First-principles data

Fe2HfGe in Fm-3m
functional: DFT-r2SCAN
nearest neighbours (Fe–Ge): 2.57 Å
nearest neighbours (Fe–Hf): 2.57 Å

Cu(HSeO3)2 in P21/c
functional: r²SCAN+U
volume: 12.5 Å³/atom

C14H14MoO6 in P-1
functional: r²SCAN+rVV10
electron effective mass: 22.00 m_e

Mn2GeCl6 in C2/m
functional: DFT-HSE06
theoretical band gap: 4.36 eV